Simulation summary

According to rev-vdW-DF2, Al(Me-amd)(CH3)2 adsorbed on Ru(10-11) (Me-amd: N,N'-dimethylacetamidinate) (remark: this method missed its lab check on binding energies; some starts fell apart, so it may be short-lived) has a harmonic free energy of adsorption at 10 Pa (200 °C) of -1.36 eV, a harmonic free energy of adsorption at 10 Pa (300 °C) of -0.98 eV and a harmonic free energy of adsorption at 10 Pa (400 °C) of -0.61 eV. According to optB88-vdW//rev-vdW-DF2, single-atom Zn adsorbate on the Mo(110) facet (remark: the same calculation in rev-vdW-DF2 missed its lab check on binding energies) has a harmonic free energy of adsorption at 10 Pa (200 °C) of -0.50 eV, a harmonic free energy of adsorption at 10 Pa (300 °C) of -0.30 eV and a harmonic free energy of adsorption at 10 Pa (400 °C) of -0.11 eV.